DFT results

[LDA] MgO, 2D slab: theoretical bandgap = 3.13 eV
[PET-MAD-S 1.6 (machine-learned potential)] NaAsF4 (R-3m): Hill shear modulus = 19.56 GPa, E_Hill = 53.42 GPa, c11 = 103.1 GPa, c12 = 71.57 GPa, c13 = 44.85 GPa, c33 = 82.67 GPa
[revPBE] wurtzite GaAs (P63mc), -1.5% uniaxial strain along [11-20]: lowest optical-branch frequency at the BZ center (negative for an imaginary mode) = 59.20 cm-1
[GGA-PBE] GeSc2Se2Te2 (I-4m2), +2% equibiaxial strain in (001) (remark: doubtful): hole effective mass mh* harmonically averaged over directions = 0.327 mₑ